WC gives Ti2Fe2Rh2AlGa (P-4m2) an electronic density of states near the Fermi level (within about 0.2 eV) of 0.136 states/eV per atom. HSE gives HfTiIr2Co2Ga2 (P-4m2, #115) (with the lattice vectors of HfMnIr2Co2Ga2) a net magnetization of 0.25 μB/atom. TPSS gives Nb3Sb (Pm-3n) (+2% uniaxial strain along [001]) an electronic density of states near the Fermi level (within about 0.2 eV) of 0.547 states/eV per atom, a strain-induced change in total energy of 6.535 meV per atom and a uniaxial normal stress (compression negative) of 5.610 GPa. HSE gives ZrIrSi (Pnma) (remark: doubtful: it includes the strain energy of another functional's geometry) a formation energy of -1.29 eV per atom. GW (G0W0@r2SCAN) predicts that PbBi2S4 (R-3m, #166) ((0001)-plane biaxial strain: -3%, cell clamped out of plane) has a computed lowest direct bandgap of 1.087 eV. rVV10 predicts that C6H2F4O2 (P21/c, #14) (under 1.5 GPa) has a computed lowest direct bandgap of 2.715 eV. GGA-PBEsol gives ScMn3Ag12 (P4/mmm) (remark: not the ground state) a net magnetization of 0.83 μB/atom. DFT-LDA gives ScAlO3 (P21/m, #11) a formation energy of -3.62 eV per atom. GGA-PBEsol predicts that Cs2UO2Cl4 (C2/m, #12) (under biaxial strain of +1.5% in the (001) plane) has a lowest Γ-point phonon frequency excluding acoustic modes (imaginary reported as negative) of 32.41 cm⁻¹, a mean clamped-ion dielectric constant of 2.950 and a mean long-wavelength refractive index of 1.718. When unstrained Cs2UO2Cl4 (C2/m) is measured, the refractive index is 1.614 (at 589 nm, least principal value). r²SCAN gives Ir5Cu (P4/mmm, #123) (with the lattice vectors of Ni5Cu) an electronic density of states near the Fermi level (within about 0.2 eV) of 0.607 states/eV per atom. DFT-LDA gives Ta2GaC MAX phase (P63/mmc) (+2% biaxial strain in the (0001) plane, other dimensions held) an electronic density of states near the Fermi level (within about 0.2 eV) of 0.429 states/eV per atom. rVV10 gives CdI2-type NiO2 (remark: doubtful: it relaxed to a cell whose proportions differ from the given one's by over 8%) a cell volume per atom of 10.0 Å^3/atom. SCAN+rVV10 predicts that CaZnSi (P-6m2) has a cell volume per atom of 21.1 Å^3/atom. DFT-LDA gives KNi2Te2 (I4/mmm) (remark: without LO-TO splitting) a highest-frequency Γ mode without LO–TO splitting of 227 cm⁻¹. GAM predicts that Cs3RhCl6 (R-3, #148) has a formation energy of -1.44 eV per atom. HSE gives MgZnGa2Al2O8 (Imm2, #44) ((001)-plane biaxial strain: -1.5%, cell clamped out of plane) a computed electronic band gap of 5.69 eV.